According to r²SCAN + T-matrix and Boltzmann transport, Pt on the C site in 4H-carborundum (4H phase, carbon k position, q = +2, 1×10²⁶ defects/m³, no scattering by free electrons or holes) (remark: this method missed its lab check on dopants that give free carriers; the defect's scattering is probably a little low) has a phonon thermal conductivity normal to the c-axis at 300 K of 122 W/(m K) and a c-axis lattice thermal conductivity κL at 300 K of 104 W/(m K).